DFT results

formula & symmetry & method & remark & result \\
\hline
C14H14S2 & P21/c & r2SCAN+rVV10 & - & hole mass (along c) 1.6 m_e; hole mass (normal to the bc plane) 5.7 m_e; hole mass (along b) 10 m_e \\
YBi2ScO6 & R3 & r2SCAN & - & energy above hull 65 meV/atom; cohesive energy 5.50 eV/atom; density 7.24 g/cm³; formation energy with spin-orbit coupling -2.435 eV/atom \\
LaYMg6 & P-6m2 & r2SCAN & - & resistivity times mean free path along worst axis 22.9 ×10⁻¹⁶ Ω m² \\
EuPdPb2 & Cmcm & r2SCAN+U & - & mean spins with what they induce (Eu) 7.11 μB \\
Bi4FeS7 & C2/m & r2SCAN & - & gap slope with pressure 7.6 meV/GPa; calculated gap slope with log volume -0.29 eV; calculated least direct gap slope with log volume -0.92 eV; log moment slope with log volume 0.07; hydrostatic bulk modulus 37.4 GPa \\
V2IrAl & F-43m & r2SCAN & - & site moments (Ir) 0.22 μB; site moments (Al) 0.03 μB \\
C14H24O2 & P21 & r2SCAN+rVV10 & - & formation energy -0.24 eV/atom \\
Ga2SbSe4 & P4/nnc & r2SCAN+rVV10 & - & distance to the next valence band 0.00 eV \\
RbLuO2 & R-3m & r2SCAN & - & mean Bader charge (Rb) 0.81 e; mean Bader charge (Lu) 2.14 e; mean Bader charge (O) -1.48 e \\
LiVMoF6 & P-31c & r2SCAN+U & - & energy above hull 3 meV/atom; density 4.24 g/cm³ \\
Sc6As3TeS2 & C2/m & r2SCAN & - & states at the Fermi level 0.39 per eV per atom \\
KYCrCl6 & C2/c & r2SCAN+U+rVV10 & - & field gradient Vzz (K) -0.83 ×10²¹ V/m²; field gradient's asymmetry (K) 0.02; quadrupole coupling size (K) 1.20 MHz; highest NQR line (K) 0.602 MHz; field gradient Vzz (Y) 3.03 ×10²¹ V/m²; field gradient's asymmetry (Y) 0.54 \\
Ca4Al2N & I41/amd & r2SCAN & - & wavelength (dip in reflectance) 600 nm; reflectance (dip in reflectance) 41 % \\
CaCuZn3 & Cmcm & r2SCAN & - & states at the Fermi level 0.36 per eV per atom \\
ordered LaSb0.75As0.25 & Cmmm & r2SCAN+rVV10 & metallic, and in good metals electrons carry most of the heat & bulk over shear modulus 1.69; longitudinal sound speed 4.18 km/s; transverse sound speed 2.40 km/s; mean sound speed 2.67 km/s; Debye temperature 247 K; minimum lattice thermal conductivity 0.48 W/(m K) \\
Ba6Bi2ON & Fm-3m & r2SCAN+rVV10 & - & elastic constant (C11) 77.5 GPa; elastic constant (C12) 24.7 GPa; elastic constant (C44) 25.2 GPa \\
Fr2LiYBr6 & Fm-3m & HSE06 & - & calculated band gap 5.31 eV \\
Ba2H2BrCl & P4mm & r2SCAN & - & electrons per atom (filled shells, Cl 3p) 5.8; band centre from the valence band top (filled shells, Cl 3p) -2.37 eV \\
TiNbMoGa & P4mm & r2SCAN & - & mean Bader charge (Ti) 1.17 e; mean Bader charge (Nb) 0.56 e; mean Bader charge (Mo) -0.80 e; mean Bader charge (Ga) -0.93 e \\
AcAl3(BO3)4 & R32 & r2SCAN shifted to the HSE06 gap & - & refractive index at 589 nm (across c) 1.77; refractive index at 589 nm (along c) 1.71 \\
CaGaF5 & C2/c & r2SCAN & - & gap slope with pressure 69.7 meV/GPa; calculated gap slope with log volume -5.72 eV; calculated least direct gap slope with log volume -5.72 eV; hydrostatic bulk modulus 82.1 GPa \\
TiSnS2 & P63/mmc & r2SCAN & - & magnetic moment 0.19 μB/atom \\
Cs2CeU2Se6 & C2/m & r2SCAN+rVV10 & - & electron effective mass 1.60 m_e \\
LaZrCo10 & Pmmm & r2SCAN & - & magnetic moment 1.24 μB/atom \\